An O substitutional on N in SrMg2N2 [P-3m1, trigonal] was studied in a hydrogen-like model (on r²SCAN's band mass) (remark: a hydrogen-like estimate), where its donor level below the CBM equals 0.01 eV and its energy separation between the deepest defect level and the nearest band edge equals 0.01 eV. Within DFT (r2SCAN), CoZn3 [P6_3/mmc, hexagonal] is found to have a maximum local magnetic moment of 1.50 μB, a volume magnetization μ0M of 0.00 T, an absolute spin polarisation at the Fermi level of 0.00 % and an energy of the lowest non-ferromagnetic order relative to the ferromagnetic state of -68 meV per magnetic atom. Within DFT (r2SCAN), chalcopyrite ZnSiAs2 is found to have a D_calc of 4.71 g/cm^3, a signed distance to the hull of all other phases (positive above) of -106 meV atom⁻¹ and a cohesive energy Ec of 3.25 eV per atom. Measurements on it find a density of 4.7 g/cm³ (chalcopyrite). Within DFT (r2SCAN), the (311) surface of NbIr [Pmma, orthorhombic] is found to have an E_surf of 2.50 J m-2. Er2Sn2O7 [Fd-3m, cubic] was studied in DFT (r2SCAN), where its position of the hole polaron level relative to the valence band edge equals 1.33 eV and its stabilisation energy of the self-trapped hole relative to the delocalised hole equals 0.368 eV. The (100) surface of K2Zn5As4 [Cmcm] was studied in DFT (r2SCAN), where its E_surf equals 0.40 J m-2. Within DFT (r2SCAN), the (111) surface of Sr2Ge [Fm-3m] (remark: on (111), next to Ge and Sr) is found to have a r2SCAN H2(g) dissociative chemisorption barrier of 0.286 eV, a DFT-r2SCAN transition-state energy for bond cleavage in H2 of 0.29 eV and a r2SCAN dissociative adsorption energy of H2 (adjacent fragments) of -0.19 eV. The (100) surface of Sc3Ga2Ge3 [I4cm] was studied in DFT (r2SCAN), where its vacuum work function equals 4.13 eV. Ag24CoP24S23 [P1] was studied in hybrid DFT (HSE06), where its calculated band-gap energy equals 0.57 eV. Within DFT (r2SCAN), ErNiSi3 [Cmmm, orthorhombic] is found to have a shear modulus of elasticity of 95 GPa and a Young modulus of 230 GPa. Within DFT (r2SCAN), ordered Mg0.9375Cd0.0625 [P-6m2, hexagonal] is found to have a K0 of 41 GPa. Within DFT (r2SCAN), the Al interstitial in ScHf2N3 [P-3m1, trigonal] is found to have a binding energy for single-Al insertion of -8.29 eV, an intercalation voltage for one added Al atom of -2.76 V, a ΔV on adding one Al atom of 15.5 Å3 and a total magnetic moment of the cell with one extra Al atom relative to the pristine cell of 0.00 μB.